orthorhombic PbICl (Pnma) was studied in r²SCAN+rVV10, where its bulk elastic modulus equals 25 GPa.
hexagonal V2SiO7 (P63/m) was studied in r²SCAN, where its bulk elastic modulus equals 41 GPa.
Within r²SCAN+U, columbite NiNb2O6 is found to have a bulk elastic modulus of 166 GPa.
Within r²SCAN, Mg3ZnO4 (Pmmm) is found to have a bulk elastic modulus of 173 GPa.
Within r²SCAN, monoclinic Ba3Ga2N4 (C2/c) is found to have a bulk elastic modulus of 77 GPa.
tetragonal LaCu4 (I-4m2) was studied in r²SCAN, where its bulk elastic modulus equals 94 GPa.
Within r²SCAN, monoclinic InGaSnO5 (P2/m) is found to have a bulk elastic modulus of 157 GPa.
cubic Sc6Zn2CO (Fm-3m) was studied in r²SCAN, where its bulk elastic modulus equals 104 GPa.
orthorhombic SrLaAgTe2S (Cmcm) was studied in r²SCAN+rVV10, where its bulk elastic modulus equals 47 GPa.
SrLa3Se4 (Cmmm) was studied in r²SCAN+rVV10, where its bulk elastic modulus equals 68 GPa.
monoclinic Sc2Hf2Zr5 (C2/m) was studied in r²SCAN, where its bulk elastic modulus equals 82 GPa.
hexagonal La2O2(CN2) (P63/mmc) was studied in r²SCAN, where its bulk elastic modulus equals 105 GPa.
Within r²SCAN+U, CrWF6 (R-3) is found to have a bulk elastic modulus of 32 GPa.
Within r²SCAN, orthorhombic La3Cu (Cmcm) is found to have a bulk elastic modulus of 31 GPa.
Within r²SCAN, cubic Sc3GeN (Pm-3m) is found to have a bulk elastic modulus of 123 GPa.
cubic Cr6GaGe (Pm-3) was studied in r²SCAN, where its bulk elastic modulus equals 84 GPa.
triplite LiCu(SO4)F was studied in r²SCAN, where its bulk elastic modulus equals 62 GPa.
Within r²SCAN, monoclinic CuScS2 (P2/m) is found to have a bulk elastic modulus of 80 GPa.
Within r²SCAN, tetragonal Mg4PtCu (I422) is found to have a bulk elastic modulus of 73 GPa.
Hf5CuSb3 (P63/mcm) was studied in r²SCAN, where its bulk elastic modulus equals 133 GPa.
Within r²SCAN, MnPt8 (I4/mmm) is found to have a bulk elastic modulus of 251 GPa.
tetragonal ordered TiFeRhGa0.5Al0.5 (P-4m2) was studied in r²SCAN, where its bulk elastic modulus equals 214 GPa.
Within r²SCAN, La3Co4Si4 (I-43m) is found to have a bulk elastic modulus of 104 GPa.
Within r²SCAN+rVV10, monoclinic C10H14 (P21/c) is found to have a bulk elastic modulus of 9 GPa.